| Crystal | Method | Total-energy change for the migration step [eV] |
|---|---|---|
| Si hopping at the (110) Si/SiO2 boundary (model H, strain ε = -3.0%, path Si⁰→Si³⁺→O, entry 17: r(Si-Si) = 2.34 Å, θ(Si-O-Si) = 129°) | HSE06 (VASP, on relaxed structures, arrangements: 3) | -0.340 |
| S hopping along Si⁴⁺-O-Al(for Si⁴⁺) in amorphous SiO2, model C (across 1: Si-O-Si 109°) at -2.1% strain with charge -1 | HSE06 hybrid DFT | 0.130 |
| Se migration along the Si⁰-Si²⁺-O path at the Si(001)/SiO2 interface under -1.5% strain (model B, entry 21, Si-Si bond length 2.35 Å, Si-O-Si bond angle 142°) | r²SCAN (VASP, relaxed, repeats: 2x1x1, spin orbit: False) | 2.55 |
| elementary oxygen diffusion step along O–Si(IV)–O around site 32 (129° and 137° Si–O–Si bridges) in amorphous SiO2 sample B | HSE06 (VASP, on a learned potential's structure, mesh: 2) | 0.140 |
| jump of arsenic along O–Si(IV)–O around site 128 in model D of amorphous SiO2 (∠Si–O–Si = 150° and 133°) | r²SCAN (CP2K, relaxed, arrangements: 3) | -1.68 |
| B migration along the Si⁰–Si²⁺–O path at the Si(001)/SiO2 interface (model B, entry 34, Si–Si bond length 2.34 Å, Si–O–Si bond angle 145°) | HSE06 (CP2K, on relaxed structures) | 0.530 |
| C diffusion via the O–Hf–NH path at the SiO2/Si(110) interface (Hf on the Si⁴⁺ site, NH on the O site, model A, around site 10, ∠Si–O–Si = 131° and 138°) | PET-MAD (a learned potential) | -1.60 |
| Ge diffusion step via Si⁰–Si³⁺–O at the SiO2/Si(110) interface (model D, entry 12, d(Si–Si) = 2.36 Å, ∠Si–O–Si = 127°) | HSE06 (CP2K, on a learned potential's structure) | 3.79 |
| S hopping along O-Si⁴⁺-O in amorphous SiO2 with an oxygen vacancy (around 112: Si-O-Si 148° and 144°) | HSE06 hybrid DFT | 0.01 |
| bismuth migrating along the Si(0)-Si(III)-O linkage at the +0.4% strained interface between (001) silicon and SiO2 (model B, entry 5, 2.34 Å Si-Si bond, 137° Si-O-Si angle) | HSE06 (CP2K, on relaxed structures, arrangements: 3) | 0.140 |
| P hopping along Si⁰-Si²⁺-O at a Si(111)/SiO2 interface, model A (entry 8: Si-Si 2.41 Å, Si-O-Si 130°) | HSE06 (CP2K, on relaxed structures) | 1.08 |
| Si hopping along CH2(for O)-Si⁴⁺-O at a Si(001)/SiO2 interface, model A (around 19: Si-O-Si 144° and 155°) | HSE06 (CP2K, on relaxed structures, arrangements: 3) | 0.710 |
| B hopping along Si⁰-Si³⁺-S(for O) at a Si(110)/SiO2 interface, model D (entry 1: Si-Si 2.29 Å, Si-O-Si 115°) at -3.0% strain with charge +1 | r²SCAN (VASP, on a learned potential's structure) | -0.540 |
| interfacial Si diffusion step in Ge-substituted Si(001)/SiO2 model A (route Si³⁺–Ge–Si⁴⁺, Ge at the O position, across #1, θ(Si–O–Si) = 118°) | HSE06 (VASP, on a learned potential's structure, mesh: 2) | -0.510 |
| Ge jump along Si⁰→Ge→CH2 (Si³⁺ replaced by Ge, O by CH2) in SiO2/Si(110) interface structure G (entry no. 8, r(Si–Si) = 2.37 Å, θ(Si–O–Si) = 130°) strained by +4.0% | HSE06 hybrid DFT | -0.150 |
| Si hopping along B(for Si⁰)-Si²⁺-O at a Si(001)/SiO2 interface, model A (entry 24: Si-Si 2.32 Å, Si-O-Si 139°) | r²SCAN (VASP, on a learned potential's structure, mesh: 2) | -0.810 |